gas-phase dissociation SnMe(OMe)3 → Sn(OMe)3 + CH3 by B2GP-PLYP-D3(BJ)//ωB97X-D3(BJ) (remark: not checked against measurements) => ΔE_diss(0 K) 2.81 eV
bond scission in a free Mo(C2H4)(CO)4 molecule to form Mo(C2H4)(CO)3 and CO by r²SCAN-D4//ωB97X-D3(BJ) (remark: not checked against measurements) => ΔE_diss(0 K) 1.72 eV
gas-phase VF homolysis to V and F by B2GP-PLYP-D3(BJ)//ωB97X-D3(BJ) (remark: not checked against measurements; a ground state's spin is unsure) => ΔE_diss(0 K) 5.47 eV
unimolecular decomposition of RuBr2(CO)4(g) to RuBr(CO)4(g) and Br(g) by PBE0-D3(BJ)//ωB97X-D3(BJ) (remark: not checked against measurements) => ΔE_diss(0 K) 2.61 eV
gas-phase dissociation Si(iBu)F2 → SiF2 + iBu by B2GP-PLYP-D3(BJ)//ωB97X-D3(BJ) (remark: not checked against measurements) => ΔE_diss(0 K) 1.67 eV
bond scission in a free Hf(NH2)3 molecule to form Hf(NH2)2 and NH2 by B2GP-PLYP-D3(BJ)//ωB97X-D3(BJ) (remark: not checked against measurements; the spin-orbit correction may lower a closed shell slightly too much) => ΔE_diss(0 K) 4.31 eV
unimolecular decomposition of ScCl3(PH3)(g) to ScCl2(PH3)(g) and Cl(g) by PBE0-D3(BJ)//ωB97X-D3(BJ) (remark: not checked against measurements) => ΔE_diss(0 K) 5.17 eV
gas-phase dissociation InH3(PMe3) → InH2(PMe3) + H by r²SCAN-D4//ωB97X-D3(BJ) (remark: not checked against measurements) => ΔE_diss(0 K) 3.00 eV
unimolecular decomposition of SiFCl2(g) to SiFCl(g) and Cl(g) by CCSD(T)//ωB97X-D3(BJ) (remark: not checked against measurements) => ΔE_diss(0 K) 2.69 eV
gas-phase dissociation Nb(O)Me → NbO + CH3 by ωB97M-V//ωB97X-D3(BJ) (remark: not checked against measurements) => ΔE_diss(0 K) 2.62 eV
gas-phase dissociation GeMe(NH2) → GeMe + NH2 by CCSD(T)//ωB97X-D3(BJ) (remark: not checked against measurements) => ΔE_diss(0 K) 3.80 eV
gas-phase dissociation APTES → CH3CH2OSi(CH2CH2CH2)(OCH2CH3)2 + NH2, parent molecule: (3-aminopropyl)triethoxysilane by PBE0-D3(BJ)//ωB97X-D3(BJ) (remark: not checked against measurements) => ΔE_diss(0 K) 3.54 eV
unimolecular decomposition of WSCl2(g) to WCl2(g) and S(g) by PBE0-D3(BJ)//ωB97X-D3(BJ) (remark: not checked against measurements; a ground state's spin is unsure) => ΔE_diss(0 K) 5.51 eV
gas-phase dissociation ZnMe(Me-amd) → ZnMe + Me-amd, Me-amd: N,N'-dimethylacetamidinato by ωB97M-V//ωB97X-D3(BJ) (remark: not checked against measurements) => ΔE_diss(0 K) 3.66 eV
gas-phase dissociation SbCl2(OEt) → SbCl2 + OEt by PBE0-D3(BJ)//ωB97X-D3(BJ) (remark: not checked against measurements; a structure keeps a stray imaginary mode) => ΔE_diss(0 K) 2.92 eV
gas-phase dissociation Rh(C5Me5)(CO) → Rh(CO) + C5Me5 by r²SCAN-D4//ωB97X-D3(BJ) (remark: not checked against measurements; a ground state's spin is unsure) => ΔE_diss(0 K) 2.99 eV